NH(ads) on RuAl(110), mixed Al–Ru termination, slab cell with a surface area of 1.01 nm² by rev-vdW-DF2 → work function of the adsorbate-covered surface at 7.9 per nm² 3.48 eV, Bader net charge per adsorbed species (mean) at 7.9/nm² -1.11 e, work function of the adsorbate-covered surface at 9.9 per nm² 3.32 eV, Bader net charge per adsorbed species (mean) at 9.9/nm² -1.10 e, work function of the adsorbate-covered surface at 11.8 per nm² 2.98 eV, Bader net charge per adsorbed species (mean) at 11.8/nm² -1.06 e
reaction SiF3(OAc)(g) + e⁻ → SiF3⁺(g) + OAc(g) + 2e⁻ by B2GP-PLYP-D3(BJ)//ωB97X-D3(BJ) (remark: not checked against measurements) → minimum energy thermochemically required for the reaction at 0 K 14.44 eV
α-cristobalite SiO2 (101) with silanol number α_OH = 4.9 nm⁻² (single silanols), Si atom (in C2H7OSi; bonded to O and 2 C, and to O of the surface) of the adsorbed product of the step O-SiMe2(NMe2)* + H2O → O-SiMe2(OH)* + HNMe2 (earlier: SiMe2(NMe2)2 binds at O-H and loses NMe2 as HNMe2), coverage = 0.61/nm2 by r2SCAN ΔSCF on r2SCAN+rVV10 geometries (remark: its lab check passed, but had no case like this; the product may have lower forms) → binding energy E_b of the silicon 2p3/2 level with respect to the vacuum level of the surface without adsorbates (calibrated to one measured line) 107.24 eV, Si 2p3/2 core-level shift with respect to the substrate line -1.40 eV, Si 2p3/2 XPS shift due to initial-state effects, measured from the substrate's own peak -1.36 eV, final-state component of the Si 2p3/2 CLS (referenced to the substrate line) -0.04 eV
amorphous In-Ga-Zn oxide (In:Ga:Zn = 2:1:2), O atom (bonded to 1 In and 2 Ga; 3.77 Å from the defect) at interstitial H (charge -1; as H on metal; nearest metals Zn at 1.7 Å, Zn at 1.7 Å, In at 2.7 Å, In at 3.2 Å and Zn at 3.4 Å) by r2SCAN (remark: not checked against measurements; a learned potential made the glass; usually not the lowest form at this charge; without the cell's charged background, about 0.2 eV higher per unit of positive charge; with the core hole its sign may differ) → initial-state O 1s core-level binding energy shift relative to the O average in the defect-free film -0.50 eV, O 1s binding energy shift in the initial-state approximation, relative to the same atom without the defect -0.11 eV
gas-phase reaction HfCpCl3 → HfCpCl2 + Cl by a collision-limit estimate on ωB97M-V//PBE0-D3(BJ) (remark: not checked against measurements) → log10 of the upper limit to the high-pressure-limit rate constant (s⁻¹) at 200 °C -36.0, log10 of the upper limit to the high-pressure-limit rate constant (s⁻¹) at 300 °C -26.6, log10 of the upper limit to the high-pressure-limit rate constant (s⁻¹) at 400 °C -20.0
Cu(100), with half a layer of Cl in fourfold hollows (c(2×2)), recoil ejection of Cl from the surface, kick along the outward normal to the Cl atom, which has 4 Cl-Cu bonds to the surface and is outermost, 1.01 nm² cell at 0 K by r2SCAN (remark: this method missed its lab check on differences between elements' cohesive energies) → energy to remove a neutral Cl atom to infinity without relaxation 3.43 eV
clean ruthenium (0001) surface, reaction Hf(NMe2)4 → Hf(NMe2)3* + NMe2* (Hf(NMe2)4 = tetrakis(dimethylamido)hafnium) at a full inhibitor layer of methoxytrimethylsilane (bound by SiMe3(OMe) → SiC4H11O* + ½ H2; 2.5 per nm²), in-plane cell area 1.57 nm² by r2SCAN+rVV10 (remark: not checked against measurements; the inhibitors move aside, over an unknown barrier) → reaction energy before product desorption, relative to the separated reactants -0.09 eV
amorphous In2O3, O atom (bonded to 4 In; 2.72 Å from the defect) at an O vacancy (charge +2; the missing O was bonded to 4 In; nearest metals In at 2.3 Å, In at 2.5 Å, In at 2.5 Å, In at 2.6 Å and In at 3.1 Å) by LAK on r2SCAN geometries (remark: such values missed their lab check; a learned potential made the glass) → ¹⁷O quadrupole coupling C_Q (eQV_zz/h) 2.39 MHz
Al3Li (#221), Al–vacancy pair on the Li sublattice by r2SCAN (remark: not checked against measurements) → ΔV_m 6.8 Å3, Vineyard prefactor 7.5 THz, imaginary mode frequency at the transition state (absolute value) 3.6 THz
amorphous Ga2O3, Ga atom (bonded to 5 O; to 4 O without the defect; 3.18 Å from the defect) at an O vacancy holding one H (charge -1; as H on metal; the missing O was bonded to 4 Ga; nearest metals Ga at 1.9 Å, Ga at 2.1 Å, Ga at 2.2 Å, Ga at 2.3 Å and Ga at 3.2 Å) by r2SCAN (remark: not checked against measurements; a learned potential made the glass; metals trap two of the electrons, and in HSE06 such forms are almost never as stable as charge +1; without the cell's charged background, about 0.2 eV higher per unit of positive charge; with the core hole its sign may differ) → initial-state Ga 1s core-level binding energy shift relative to the Ga average in the defect-free film -0.14 eV, Ga 1s binding energy shift in the initial-state approximation, relative to the same atom without the defect -0.21 eV
titanium (#194), loosely packed step along the [1-100] direction on the (0001) facet, unreconstructed monatomic steps, vicinal (11-24) surface, terrace width 2.9 Å, averaged over the two alternating steps by r2SCAN+rVV10 on rescaled PBEsol geometries (remark: this method missed its lab check; run without spin, though a magnetic state lies lower) → energy to form one repeat length of step edge 681 meV, step energy per unit length 134.3 meV/Å
monoclinic (P21/c) ZrO2 with Si on 12.5% of the cation sites, with the dopants filling adjacent cation planes in turn, normal to the polar phase's a axis, stress-free, Zr28Si4O64 cell by LDA → ⟨ε^S⟩, static relative permittivity 18.8, smallest principal component of the clamped static dielectric tensor 15.7, second-largest principal static permittivity at constant strain 19.8, highest principal component of the static clamped-strain permittivity 21.0
a-C:H with 36 at.% H (modeled as C96H54), one NO molecule, at the bottleneck of one cell, 17-membered C ring, centered 1.46 Å from the nearest atom of the unperturbed glass, shortest contact N–H 1.98 Å by PBE0-D3(BJ) on r2SCAN+rVV10 geometries (remark: not checked against measurements; the glass is a bond-switching model; the search can miss sites where the gas takes an electron or reacts; a lower path may be missing) → permeation activation energy E_P (maximum along the most favorable pathway through the glass, measured from the free gas) 1.60 eV, diffusion activation energy E_D (maximum along the most favourable pathway through the glass, measured from the most stable site) 1.73 eV
PtAl (#198), Al-rich by 0.2 at.% by r2SCAN + transition-state theory with r2SCAN vibrations (remark: this method missed its lab check on diffusion in compounds; a lower path may exist) → local Arrhenius slope at 300 °C, as an activation energy, of the net-transport (not tracer) diffusivity of Pt 2.74 eV, lg D of Pt at 100 °C, mass-transport diffusivity rather than tracer diffusivity, D in cm² s⁻¹ -39.3, lg D of Pt at 300 °C, mass-transport diffusivity rather than tracer diffusivity, D in cm² s⁻¹ -26.4, lg D of Pt at 400 °C, mass-transport diffusivity rather than tracer diffusivity, D in cm² s⁻¹ -22.8, D_0 of Pt for net transport (not tracer diffusion) 0.005 cm²/s, ΔV* for Pt diffusion (net transport, not tracer) 1.01 atomic volumes
the gas-phase protolysis MoCp(CO)2(NO) + N2H4 → Mo(NH2NH)(CO)2(NO) + CpH by ωB97M-V//ωB97X-D3(BJ) (remark: this method missed its lab check on transition metals' reaction enthalpies) → H(products) − H(reactants) at 298 K 136.2 kJ/mol, free enthalpy of reaction Δ_rG at 100 °C and 1 bar 131.9 kJ/mol, free enthalpy of reaction Δ_rG at 200 °C and 1 bar 130.4 kJ/mol, free enthalpy of reaction Δ_rG at 300 °C and 1 bar 128.8 kJ/mol, free enthalpy of reaction Δ_rG at 400 °C and 1 bar 127.1 kJ/mol
gas-phase reaction Ru(cyclo[CHCHCHCHN])(EtCp) + C6H5OH → Ru(OC6H5)(EtCp) + cyclo[CHCHCHCHNH], second reactant: a molecular model of a phenolic hydroxyl; surface modeled: an oxidised carbon mask, or a resist by PW6B95-D3(BJ)//ωB97X-D3(BJ) (remark: not checked against measurements; the saddle lies below the separated products) → enthalpy of activation at 298 K (singlet pathway, from separated reactants) 94.0 kJ/mol